DFT results

| Formula | Space group | Method | Result |
|---|---|---|---|
| Mn3Ni2RhAs3 | Amm2 | r2SCAN | Drude plasma frequency 2.23 eV; Fermi-surface rms average of v<sub>F</sub> 2.70 ×10⁵ m/s; ρ·λ 28.9 ×10⁻¹⁶ Ω m²; minimum plasma energy ħω_p 2.19 eV; ħω_p (max) 2.26 eV; ρ × λ (best axis) 28.2 ×10⁻¹⁶ Ω m² |
| Ca3RhZn8 | R3m | r2SCAN | Drude plasma frequency 3.38 eV; Fermi-surface rms average of v<sub>F</sub> 4.37 ×10⁵ m/s; ρ·λ 20.2 ×10⁻¹⁶ Ω m²; minimum plasma energy ħω_p 3.37 eV; ħω_p (max) 3.42 eV; ρ × λ (best axis) 20.2 ×10⁻¹⁶ Ω m² |
| L12 Ag<sub>3</sub>Mg | - | r2SCAN | Drude plasma frequency 8.84 eV; Fermi-surface rms average of v<sub>F</sub> 13.7 ×10⁵ m/s; ρ·λ 8.84 ×10⁻¹⁶ Ω m² |
| CaIr2Zn2B | P4/mmm | r2SCAN | Drude plasma frequency 4.20 eV; Fermi-surface rms average of v<sub>F</sub> 5.86 ×10⁵ m/s; ρ·λ 16.9 ×10⁻¹⁶ Ω m²; minimum plasma energy ħω_p 4.01 eV; ħω_p (max) 4.29 eV; ρ × λ (best axis) 16.2 ×10⁻¹⁶ Ω m² |